InGaZnO4 (amorphous, quench rate = 3 K/ps), O atom (bonded to 3 Ga at 1.85 to 1.89 Å), no defects, quench #5 by DFT (r2SCAN) (remark: such values missed their lab check; a learned potential made the glass) => quadrupole coupling C_Q of ¹⁷O 5.45 MHz, field-gradient asymmetry η 0.31